Computed values

dissociation of adsorbed COH to adsorbed OH and C on the Rh(111) surface with atomic oxygen preadsorbed at a coverage of 6.0 nm⁻², 1.01 nm² cell | harmonic transition-state theory on RPBE//rev-vdW-DF2 | log10(k_f/s⁻¹) at 200 °C -9.4 | log10(k_f/s⁻¹) at 300 °C -5.6 | log10(k_f/s⁻¹) at 400 °C -2.9 | log10(k_rev/s⁻¹) at 300 °C, per site at unit coverages 6.1
surface step CH3CH2C(O)CCCHCHCH* + O* → CH3CH2C(O)CCCHCHC* + OH* on the (321) face of molybdenum | harmonic transition-state theory on optB88-vdW//rev-vdW-DF2 (remark: the same calculation in rev-vdW-DF2 missed its lab check on barriers) | log10 of the forward rate coefficient in s⁻¹ per surface site at 200 °C, for unit coverages of the reactants -1.2 | log10 of the forward rate coefficient in s⁻¹ per surface site at 300 °C, for unit coverages of the reactants 1.3 | log10 of the forward rate coefficient in s⁻¹ per surface site at 400 °C, for unit coverages of the reactants 3.1 | log10(k_rev/s⁻¹) at 300 °C, per site at unit coverages 3.1
the reaction COOH* → COH* + O* on Ir(211) | harmonic transition-state theory on rev-vdW-DF2 (remark: this method missed its lab check on barriers) | log10(k_f/s⁻¹) at 200 °C -2.6 | log10(k_f/s⁻¹) at 300 °C 0.1 | log10(k_f/s⁻¹) at 400 °C 1.9 | log10(k_rev/s⁻¹) at 300 °C, per site at unit coverages -1.6
elementary step SiHF* + * → SiH* + F* on Ru(0001) | harmonic transition-state theory on rev-vdW-DF2 (remark: this method missed its lab check on barriers; a bond is so stretched that an adsorbate may be little more than its pieces; the barrier may be far too high, as the path may not begin at the reactant's lowest pose) | log10(k_f/s⁻¹) at 200 °C -3.3 | log10(k_f/s⁻¹) at 300 °C -0.5 | log10(k_f/s⁻¹) at 400 °C 1.5
CH2N* dissociation to HCN* + H* on the NiAl(110) surface exposing both Al and Ni | harmonic transition-state theory on RPBE//rev-vdW-DF2 | log10(k_f/s⁻¹) at 200 °C -0.7 | log10(k_f/s⁻¹) at 300 °C 1.8 | log10(k_f/s⁻¹) at 400 °C 3.5 | log10(k_rev/s⁻¹) at 300 °C, per site at unit coverages 5.2
the reaction CH2C* → CHC* + H* on W(110) | harmonic transition-state theory on r2SCAN+rVV10//rev-vdW-DF2 (remark: the same calculation in rev-vdW-DF2 missed its lab check on barriers) | log10(k_f/s⁻¹) at 200 °C 12.0 | log10(k_f/s⁻¹) at 300 °C 12.1 | log10(k_f/s⁻¹) at 400 °C 12.2 | log10(k_rev/s⁻¹) at 300 °C, per site at unit coverages 0.1
cyclo[CH2CH2CH2CH2CH2]* → cyclo[CH2CH2CH2CH2CH]* + H* on the Si-terminated (111) surface of CoSi2 | harmonic transition-state theory on RPBE//rev-vdW-DF2 (remark: the reactant is unbound in this method, so this means little) | log10(k_f/s⁻¹) at 200 °C -1.2 | log10(k_f/s⁻¹) at 300 °C 1.0 | log10(k_f/s⁻¹) at 400 °C 2.6
the reaction Mo(NH)(PF3)3* → MoN(PF3)3* + H* on Mo/N-terminated β-Mo2N(001) | harmonic transition-state theory on RPBE//rev-vdW-DF2 | log10(k_f/s⁻¹) at 200 °C 2.5 | log10(k_f/s⁻¹) at 300 °C 4.5 | log10(k_f/s⁻¹) at 400 °C 5.9
HCO* dissociation to CO* + H* on the CoSi(100) surface exposing both Co and Si | harmonic transition-state theory on RPBE//rev-vdW-DF2 (remark: the saddle is mainly another motion than the bond's breaking) | log10(k_f/s⁻¹) at 200 °C 10.1 | log10(k_f/s⁻¹) at 300 °C 10.7 | log10(k_f/s⁻¹) at 400 °C 11.2 | log10(k_rev/s⁻¹) at 300 °C, per site at unit coverages 1.1
reaction AlCpI2* → AlCpI* + I* on Al-terminated Al3Ti(110) | harmonic transition-state theory on r2SCAN+rVV10//rev-vdW-DF2 (remark: the same calculation in rev-vdW-DF2 missed its lab check on barriers; no saddle was found on the path) | log10(k_f/s⁻¹) at 200 °C 13.0 | log10(k_f/s⁻¹) at 300 °C 13.1 | log10(k_f/s⁻¹) at 400 °C 13.1 | log10(k_rev/s⁻¹) at 300 °C, per site at unit coverages 13.0 | log10 γ at 300 °C, γ = reaction probability per gas-surface collision 0.0
reaction Cu(hfac)* → Cu(CF3C(O)CC(CF3)O)* + H* on Al-terminated θ-CuAl2(001), hfac: hexafluoroacetylacetonate | harmonic transition-state theory on r2SCAN+rVV10//rev-vdW-DF2 (remark: the same calculation in rev-vdW-DF2 missed its lab check on barriers; the barrier may be too low, as DFT didn't follow the whole path) | log10(k_f/s⁻¹) at 200 °C -8.9 | log10(k_f/s⁻¹) at 300 °C -4.9 | log10(k_f/s⁻¹) at 400 °C -2.1 | log10(k_rev/s⁻¹) at 300 °C, per site at unit coverages 3.7
the reaction SiClF2* → SiClF* + F* on Si-terminated IrSi(011) (axes b < a < c) | harmonic transition-state theory on rev-vdW-DF2 (remark: this method missed its lab check on barriers) | log10(k_f/s⁻¹) at 200 °C 9.6 | log10(k_f/s⁻¹) at 300 °C 10.1 | log10(k_f/s⁻¹) at 400 °C 10.5 | log10(k_rev/s⁻¹) at 300 °C, per site at unit coverages 6.1
O abstraction from adsorbed cyclo[CH(O)CHCHCHCH] by the Ni(111) surface to form Cp(ads) and O(ads) | harmonic transition-state theory on rev-vdW-DF2 (remark: this method missed its lab check on barriers) | log10(k_f/s⁻¹) at 200 °C 9.2 | log10(k_f/s⁻¹) at 300 °C 10.0 | log10(k_f/s⁻¹) at 400 °C 10.5 | log10(k_rev/s⁻¹) at 300 °C, per site at unit coverages -0.4
loss of one F atom from adsorbed MoF5 to the surface, forming MoF4* and F*, on Si-terminated Mo3Si(110) | harmonic transition-state theory on RPBE//rev-vdW-DF2 (remark: further bonds break past the saddle) | log10(k_f/s⁻¹) at 200 °C 12.0 | log10(k_f/s⁻¹) at 300 °C 12.2 | log10(k_f/s⁻¹) at 400 °C 12.3 | log10 γ at 300 °C, γ = reaction probability per gas-surface collision 0.0
the reaction Al(N(CH3)2)2(acac)* → Al(N(CH3)2)2* + acac* on Al/Co-terminated CoAl(110), acac: acetylacetonate | harmonic transition-state theory on rev-vdW-DF2 (remark: this method missed its lab check on barriers) | log10(k_f/s⁻¹) at 200 °C 6.2 | log10(k_f/s⁻¹) at 300 °C 7.7 | log10(k_f/s⁻¹) at 400 °C 8.7 | log10(k_rev/s⁻¹) at 300 °C, per site at unit coverages 9.9 | log10 γ at 300 °C, γ = reaction probability per gas-surface collision 0.0
Nb(CH2)(CH3)(ads) → Nb(CH3)(ads) + CH2(ads) on NbSi2(10-12) with Si termination | harmonic transition-state theory on optB88-vdW//rev-vdW-DF2 (remark: the same calculation in rev-vdW-DF2 missed its lab check on barriers) | log10(k_f/s⁻¹) at 200 °C 5.1 | log10(k_f/s⁻¹) at 300 °C 6.5 | log10(k_f/s⁻¹) at 400 °C 7.4 | log10(k_rev/s⁻¹) at 300 °C, per site at unit coverages 5.8
SiH3N(CH3)2* decomposition to SiH2N(CH3)2* + H* over Ni/Si-terminated NiSi(111) with 2.6 atoms/nm² of predeposited silicon, 1.16 nm² cell | harmonic transition-state theory on r2SCAN+rVV10//rev-vdW-DF2 (remark: the same calculation in rev-vdW-DF2 missed its lab check on clean surfaces' barriers; the saddle is mainly another motion than the bond's breaking; may be too fast, as any rise to the separated fragments isn't counted) | log10(k_f/s⁻¹) at 200 °C 8.6 | log10(k_f/s⁻¹) at 300 °C 9.3 | log10(k_f/s⁻¹) at 400 °C 9.8 | log10 γ at 300 °C, γ = reaction probability per gas-surface collision -0.6
the reaction CH2CH* → CH2* + CH* on Al-terminated Al3Ta(110) | harmonic transition-state theory on optB88-vdW//rev-vdW-DF2 (remark: the same calculation in rev-vdW-DF2 missed its lab check on barriers) | log10(k_f/s⁻¹) at 200 °C 0.1 | log10(k_f/s⁻¹) at 300 °C 2.3 | log10(k_f/s⁻¹) at 400 °C 3.9 | log10(k_rev/s⁻¹) at 300 °C, per site at unit coverages 1.9
elementary step AlFI3* → AlFI2* + I* on the Al-terminated (110) surface of γ-TiAl | harmonic transition-state theory on r2SCAN+rVV10//rev-vdW-DF2 (remark: the same calculation in rev-vdW-DF2 missed its lab check on barriers; the slab's lower magnetic state isn't used) | log10(k_f/s⁻¹) at 200 °C 7.1 | log10(k_f/s⁻¹) at 300 °C 8.0 | log10(k_f/s⁻¹) at 400 °C 8.7 | log10(k_rev/s⁻¹) at 300 °C, per site at unit coverages 1.7
surface decomposition of MoI3* to MoI2* + I* on the Si termination of tetragonal-phase MoSi2(112) | harmonic transition-state theory on RPBE//rev-vdW-DF2 | log10(k_f/s⁻¹) at 200 °C 12.5 | log10(k_f/s⁻¹) at 300 °C 12.4 | log10(k_f/s⁻¹) at 400 °C 12.4 | log10(k_rev/s⁻¹) at 300 °C, per site at unit coverages 8.6
the reaction SiI3* → SiI2* + I* on Si-terminated TiSi(210) (axes b < c < a) | harmonic transition-state theory on r2SCAN+rVV10//rev-vdW-DF2 (remark: the same calculation in rev-vdW-DF2 missed its lab check on barriers; an adsorbate has partly split; further bonds break past the saddle) | log10(k_f/s⁻¹) at 200 °C 11.8 | log10(k_f/s⁻¹) at 300 °C 11.9 | log10(k_f/s⁻¹) at 400 °C 11.9
the reaction SiHN(C(CH3)(NCH(CH3)2))(CH(CH3)2)* → SiN(C(CH3)(NCH(CH3)2))(CH(CH3)2)* + H* on Ni-terminated δ-Ni2Si(100) (axes b < a < c) | harmonic transition-state theory on rev-vdW-DF2 (remark: this method missed its lab check on barriers; the surface itself rearranges) | log10(k_f/s⁻¹) at 200 °C 13.0 | log10(k_f/s⁻¹) at 300 °C 13.1 | log10(k_f/s⁻¹) at 400 °C 13.1 | log10(k_rev/s⁻¹) at 300 °C, per site at unit coverages 11.2
surface decomposition of CCN* to C2* + N* on the Si termination of tetragonal-phase WSi2(112) | harmonic transition-state theory on r2SCAN+rVV10//rev-vdW-DF2 (remark: the same calculation in rev-vdW-DF2 missed its lab check on barriers; a much lower path may exist) | log10(k_f/s⁻¹) at 200 °C -5.6 | log10(k_f/s⁻¹) at 300 °C -2.4 | log10(k_f/s⁻¹) at 400 °C -0.1 | log10(k_rev/s⁻¹) at 300 °C, per site at unit coverages 1.5
SiO(a) → O(a) + Si(a) dissociation step on the Al-terminated RuAl(100) facet | harmonic transition-state theory on rev-vdW-DF2 (remark: this method missed its lab check on barriers) | log10(k_f/s⁻¹) at 200 °C 2.7 | log10(k_f/s⁻¹) at 300 °C 4.5 | log10(k_f/s⁻¹) at 400 °C 5.7 | log10(k_rev/s⁻¹) at 300 °C, per site at unit coverages 5.2 | log10 γ at 300 °C, γ = reaction probability per gas-surface collision 0.0
elementary step cyclo[C(CH2)CCHCHCH]* → cyclo[C(CH)CCHCHCH]* + H* on the Pt(111) surface | harmonic transition-state theory on rev-vdW-DF2 (remark: this method missed its lab check on barriers) | log10(k_f/s⁻¹) at 200 °C 4.6 | log10(k_f/s⁻¹) at 300 °C 6.2 | log10(k_f/s⁻¹) at 400 °C 7.4 | log10(k_rev/s⁻¹) at 300 °C, per site at unit coverages 6.9
elementary step Ti(NH3)F3* → TiF3* + NH3* on TiN(100) with mixed N/Ti termination | harmonic transition-state theory on rev-vdW-DF2 (remark: this method missed its lab check on barriers) | log10(k_f/s⁻¹) at 200 °C 4.6 | log10(k_f/s⁻¹) at 300 °C 6.2 | log10(k_f/s⁻¹) at 400 °C 7.3 | log10(k_rev/s⁻¹) at 300 °C, per site at unit coverages 8.9
cyclo[CH(SiH)CHCHCHCH]* → cyclo[CH(Si)CHCHCHCH]* + H* on C54-type TiSi2(111) with Si termination | harmonic transition-state theory on RPBE//rev-vdW-DF2 | log10(k_f/s⁻¹) at 200 °C 7.9 | log10(k_f/s⁻¹) at 300 °C 8.5 | log10(k_f/s⁻¹) at 400 °C 8.9 | log10(k_rev/s⁻¹) at 300 °C, per site at unit coverages 13.1
the reaction Pt(CH3)(Cp)* → Pt(CH3)* + (Cp)* on Si-terminated PtSi(011) (axes b < a < c) | harmonic transition-state theory on r2SCAN+rVV10//rev-vdW-DF2 (remark: the same calculation in rev-vdW-DF2 missed its lab check on barriers; the surface itself rearranges) | log10(k_f/s⁻¹) at 200 °C 9.1 | log10(k_f/s⁻¹) at 300 °C 10.0 | log10(k_f/s⁻¹) at 400 °C 10.7
loss of one H atom from adsorbed CH4 to the surface, forming CH3* and H*, on Si-terminated Mo5Si3(110) | harmonic transition-state theory on optB88-vdW//rev-vdW-DF2 (remark: the same calculation in rev-vdW-DF2 missed its lab check on barriers) | log10(k_f/s⁻¹) at 200 °C -1.7 | log10(k_f/s⁻¹) at 300 °C 0.2 | log10(k_f/s⁻¹) at 400 °C 1.6 | log10(k_rev/s⁻¹) at 300 °C, per site at unit coverages 1.0 | log10 γ at 300 °C, γ = reaction probability per gas-surface collision -10.6
surface step CH3CH(CH)NC(CH3)O* + O* → CH3CH(C)NC(CH3)O* + OH* on the (0001) face of cobalt | harmonic transition-state theory on rev-vdW-DF2 (remark: this method missed its lab check on barriers) | log10 of the forward rate coefficient in s⁻¹ per surface site at 200 °C, for unit coverages of the reactants 1.3 | log10 of the forward rate coefficient in s⁻¹ per surface site at 300 °C, for unit coverages of the reactants 3.4 | log10 of the forward rate coefficient in s⁻¹ per surface site at 400 °C, for unit coverages of the reactants 4.9 | log10(k_rev/s⁻¹) at 300 °C, per site at unit coverages 4.7